Computed values

With r2SCAN meta-GGA, we obtain for a N-on-O substitution (N(O)) in monoclinic hafnium oxide (on the O site with 3 Hf neighbours at a mean 2.08 Å, net spin 1 μB at charge +6 and 0 μB at charge +5, in a metastable form at charge +5) (remark: it has rearranged away from the named sites; an unsure charge correction; one charge would lose its carrier to a band; the host also self-traps holes; such barriers missed their lab check, and real ones can be far lower) a classical barrier for hole capture at charge state +5 (configuration-coordinate diagram) of 0.62 eV.